the gas-phase dissociative ionization e⁻ + GaCl3(thf) → GaCl3 + THF⁺ + 2 e⁻, thf: tetrahydrofuran / PBE0-D3(BJ)//ωB97X-D3(BJ) (remark: not checked against measurements) / thermochemical threshold E_th(0 K) 10.21 eV
pair of neutral Mg and Ag atoms in vacuum, lowest unrestricted SCF solution located / scalar-relativistic MP2 (remark: unlike r2SCAN's) / N_α − N_β at R = 0.7 Å 3 / N_α − N_β at R = 1 Å 3
pair of neutral Sr and Ta atoms in vacuum, lowest potential curve found, separated-atom asymptote set to zero / scalar-relativistic PBE0 (remark: not checked against measurements) / E_int at R = 0.35 Å 9389.8 eV / E_int at R = 0.4 Å 6435.3 eV / E_int at R = 0.45 Å 4538.4 eV / E_int at R = 0.5 Å 3234.8 eV / E_int at R = 0.6 Å 1691.5 eV / E_int at R = 0.7 Å 957.5 eV
gaseous AsMe2(NH2) / PBE0-D3(BJ) / dipole moment μ 1.44 D / highest occupied molecular orbital eigenvalue, ε_HOMO -6.79 eV / computed HOMO–LUMO gap 6.55 eV / E_ZPE 262.0 kJ/mol / standard entropy S° at 298 K 346 J/(mol K) / strongest infrared absorption peak, harmonic wavenumber 582 cm-1